| crystal | system | functional | remark | result |
|---|---|---|---|---|
| aqueous equilibrium [Zn(C2H5O7P2)(H2O)4]⁻ ⇌ [Zn(C2H4O7P2)(H2O)3]²⁻ + H2O + H⁺ | ligand, in any protonation state: 1-hydroxyethane-1,1-diphosphonate | ωB97M-V/SMD//B3LYP-D4 with no outer waters and a literature proton hydration energy | this method missed its lab check; the method's mean absolute error on like measurements is 4.1 log units | acid dissociation exponent at 25 °C 9.2; standard Gibbs free energy of reaction at 25 °C 52.3 kJ/mol |
| aqueous-phase deprotonation step [Ta(HPO4)(OH)3(H2O)2] → [Ta(HPO4)(OH)4(H2O)]⁻ + H⁺ | ligand, in any protonation state: phosphate | PBE0-D3(BJ)/SMD//B3LYP-D4 with no outer waters and a literature proton hydration energy | the same calculation in ωB97M-V/SMD missed its lab check; the method's mean absolute error on like measurements is 4.1 log units | acid dissociation exponent at 25 °C 2.4 |
| the aqueous equilibrium [Ru(OH)3(H2O)3]⁺ ⇌ [Ru(OH)4(H2O)2] + H⁺ | - | PBE0-D3(BJ)/SMD//B3LYP-D4 with 12 explicit outer waters | the same calculation in ωB97M-V/SMD missed its lab check; the method's mean absolute error on like measurements is 2.2 log units | acid dissociation exponent at 25 °C 1.5 |
| the aqueous equilibrium [MoO2F3(H2O)]⁻ ⇌ [MoO2F3(OH)]²⁻ + H⁺ | - | ωB97M-V/C-PCM//B3LYP-D4 with no outer waters and a literature proton hydration energy | the same calculation in ωB97M-V/SMD missed its lab check | acid dissociation exponent at 25 °C 10.9 |
| ionization of [Bi(OH)(H2O)5]²⁺ in water to H⁺ and the conjugate base [Bi(OH)2(H2O)4]⁺ | - | PBE0-D3(BJ)/SMD//B3LYP-D4 with 12 explicit outer waters | the same calculation in ωB97M-V/SMD missed its lab check; the method's mean absolute error on like measurements is 2.2 log units | acid dissociation exponent at 25 °C 0.1 |
| the aqueous equilibrium [Hf(H2O)8]⁴⁺ ⇌ [Hf(OH)(H2O)7]³⁺ + H⁺ | - | LC-ωPBE-D3(BJ)/SMD//B3LYP-D4 with no outer waters and a literature proton hydration energy | the same calculation in ωB97M-V/SMD missed its lab check; the method's mean absolute error on like measurements is 4.1 log units | acid dissociation exponent at 25 °C -5.4 |
| the aqueous equilibrium [Ir(OH)4(H2O)2]⁻ ⇌ [Ir(OH)5(H2O)]²⁻ + H⁺ | - | r2SCAN-D4/SMD//B3LYP-D4 with 12 explicit outer waters | the same calculation in ωB97M-V/SMD missed its lab check; the method's mean absolute error on like measurements is 2.6 log units | acid dissociation exponent at 25 °C 9.4 |
| formation of neutral [Mg(OH)2(H2O)4] and H⁺ from the [Mg(OH)(H2O)5]⁺ cation in water | - | r2SCAN-D4/SMD//B3LYP-D4 with 12 explicit outer waters | the same calculation in ωB97M-V/SMD missed its lab check; the method's mean absolute error on like measurements is 2.6 log units | acid dissociation exponent at 25 °C 10.5 |
| the aqueous equilibrium [MnF2(H2O)4] ⇌ [MnF2(OH)(H2O)]⁻ + 2 H2O + H⁺ | - | r2SCAN-D4/SMD//B3LYP-D4 with no outer waters and a literature proton hydration energy | the same calculation in ωB97M-V/SMD missed its lab check; the method's mean absolute error on like measurements is 4.0 log units | acid dissociation exponent at 25 °C 11.9 |
| aqueous-phase deprotonation step [AsCl(OH)2] → [AsOCl(OH)]⁻ + H⁺ | - | r2SCAN-D4/SMD//B3LYP-D4 with no outer waters and a literature proton hydration energy | the same calculation in ωB97M-V/SMD missed its lab check; the method's mean absolute error on like measurements is 4.0 log units | acid dissociation exponent at 25 °C 7.9 |
| aqueous-phase deprotonation step [MoO2(C2H4NO2)(C2H5NO2)(OH)] → [MoO3(C2H4NO2)(C2H5NO2)]⁻ + H⁺ | ligand, in any protonation state: glycinate | ωB97M-V/C-PCM//B3LYP-D4 with no outer waters and a literature proton hydration energy | the same calculation in ωB97M-V/SMD missed its lab check | acid dissociation exponent at 25 °C 7.0 |
| ionization of [Mn(C3H4N2)(H2O)5]²⁺ in water to H⁺ and the conjugate base [Mn(C3H4N2)(OH)(H2O)4]⁺ | ligand, in any protonation state: pyrazole | r2SCAN-D4/SMD//B3LYP-D4 with no outer waters and a literature proton hydration energy | the same calculation in ωB97M-V/SMD missed its lab check; the method's mean absolute error on like measurements is 4.0 log units | acid dissociation exponent at 25 °C 9.7 |
| the aqueous equilibrium [Zn(OH)3(H2O)]⁻ ⇌ [Zn(OH)4]²⁻ + H⁺ | - | ωB97M-V/SMD//B3LYP-D4 with 12 explicit outer waters | this method missed its lab check; the method's mean absolute error on like measurements is 1.6 log units | acid dissociation exponent at 25 °C 11.9; standard Gibbs free energy of reaction at 25 °C 68.2 kJ/mol |
| aqueous speciation reaction [Si(C2H4NO2)2(OH)2] + H2O = [Si(C2H4NO2)2(OH)3]^- + H^+ | ligand, in any protonation state: glycinate | ωB97M-V/SMD//B3LYP-D4 with 12 explicit outer waters | this method missed its lab check; the method's mean absolute error on like measurements is 1.6 log units | acid dissociation exponent at 25 °C 14.2; standard Gibbs free energy of reaction at 25 °C 81.0 kJ/mol |
| the aqueous equilibrium [Ni(C3H3O4)(H2O)4]⁺ ⇌ [Ni(C3H2O4)(H2O)4] + H⁺ | ligand, in any protonation state: malonate | ωB97M-V/C-PCM//B3LYP-D4 with no outer waters and a literature proton hydration energy | the same calculation in ωB97M-V/SMD missed its lab check | acid dissociation exponent at 25 °C -0.2 |
| aqueous-phase conversion of [WO(OH)4(H2O)]⁻ to [WO(OH)5]²⁻ with release of H⁺ | - | ωB97M-V/SMD//B3LYP-D4 with 12 explicit outer waters | this method missed its lab check; the method's mean absolute error on like measurements is 1.6 log units | acid dissociation exponent at 25 °C 10.9; standard Gibbs free energy of reaction at 25 °C 62.1 kJ/mol |
| the aqueous equilibrium [BF(OH)3]⁻ ⇌ [BOF(OH)2]²⁻ + H⁺ | - | ωB97M-V/SMD//B3LYP-D4 with no outer waters and a literature proton hydration energy | this method missed its lab check; the method's mean absolute error on like measurements is 4.1 log units | acid dissociation exponent at 25 °C 28.8; standard Gibbs free energy of reaction at 25 °C 164.4 kJ/mol |
| the aqueous equilibrium [Cu(C6H4O2)(H2O)2] ⇌ [Cu(C6H4O2)(OH)(H2O)]⁻ + H⁺ | ligand, in any protonation state: catecholate | ωB97M-V/C-PCM//B3LYP-D4 with no outer waters and a literature proton hydration energy | the same calculation in ωB97M-V/SMD missed its lab check; a ligand is largely a radical, so the oxidation state is only formal | acid dissociation exponent at 25 °C 6.7 |
| aqueous equilibrium [LaF5(H2O)]²⁻ ⇌ [LaF5(OH)]³⁻ + H⁺ | - | PBE0-D3(BJ)/SMD//B3LYP-D4 with 12 explicit outer waters | the same calculation in ωB97M-V/SMD missed its lab check; the method's mean absolute error on like measurements is 2.2 log units | acid dissociation exponent at 25 °C 12.5 |
| H⁺ release from [Hg(NH3)(H2O)5]²⁺ yielding [Hg(NH3)(OH)(H2O)2]⁺ + 2 H2O in water | - | DLPNO-CCSD(T)/CBS//B3LYP-D4 plus ωB97M-V/SMD solvation with no outer waters and a literature proton hydration energy | the same calculation in ωB97M-V/SMD missed its lab check; the method's mean absolute error on like measurements is 4.4 log units | acid dissociation exponent at 25 °C -7.0 |
| aqueous-phase deprotonation step [Ge(OH)2(H2O)] → [Ge(OH)3]⁻ + H⁺ | - | ωB97M-V/SMD//B3LYP-D4 with no outer waters and a literature proton hydration energy | this method missed its lab check; the method's mean absolute error on like measurements is 4.1 log units | acid dissociation exponent at 25 °C 5.2; standard Gibbs free energy of reaction at 25 °C 29.9 kJ/mol |
| aqueous-phase deprotonation step [NbOCl2(OH)(H2O)2] → [NbOCl2(OH)2(H2O)]⁻ + H⁺ | - | r2SCAN-D4/SMD//B3LYP-D4 with no outer waters and a literature proton hydration energy | the same calculation in ωB97M-V/SMD missed its lab check; the method's mean absolute error on like measurements is 4.0 log units | acid dissociation exponent at 25 °C 1.0 |
| [In(C3H4N2)(H2O)5]³⁺(aq) ⇌ [In(C3H4N2)(OH)(H2O)4]²⁺(aq) + H⁺(aq) | ligand, in any protonation state: pyrazole | r2SCAN-D4/SMD//B3LYP-D4 with no outer waters and a literature proton hydration energy | the same calculation in ωB97M-V/SMD missed its lab check; the method's mean absolute error on like measurements is 4.0 log units; a structure keeps a stray imaginary mode | acid dissociation exponent at 25 °C -1.6 |
| aqueous-phase conversion of [WOF4(OH)]⁻ to [WO2F4]²⁻ with release of H⁺ | - | DLPNO-CCSD(T)/CBS//B3LYP-D4 plus ωB97M-V/SMD solvation with no outer waters and a literature proton hydration energy | the same calculation in ωB97M-V/SMD missed its lab check; the method's mean absolute error on like measurements is 4.4 log units | acid dissociation exponent at 25 °C 1.5 |